Compound  Space group  Case  Functional  Remark  Ionization potential (IP) [eV]
LiH2AsO4  Pna21  (010) surface, ending in Li over 2 O, from the bulk band edges  DFT-HSE06  -  8.89
SrCa8Sb6  R-3  (0001) surface, ending in 3 Ca over 3 Sb, from the bulk band edges  r2SCAN+rVV10  -  3.07
barytocalcite barium calcium carbonate (100)  -  top layer 3 O, then Ca, from the bulk band edges  DFT-r2SCAN  -  5.96
Tb3Cu3Sb4 (211)  No. 220  top layer Sb, then Tb, from the bulk band edges  DFT-HSE06  4f levels left out  4.30